DFT results

At the PBEsol level, a (110)-oriented ZrK2F6 surface (space group C2/c) (slab thickness = 11.3 Å) shows an electron affinity (EA) of 1.15 eV.
At the PBEsol level, a (10-10)-oriented InSbSe2 surface (space group R-3m) (slab thickness = 7.2 Å) shows an electron affinity (EA) of 4.20 eV.
According to r2SCAN+D3(BJ)-ATM, the (100) surface of Sr2ZnWO6 (space group I4/m) (8.3 Å film) has an electron affinity (EA) of 3.12 eV.
At the TM level, the (010) surface of Cu2HgIn2S5 (space group Cm) (7.9 Å film) shows an electron affinity (EA) of 4.36 eV.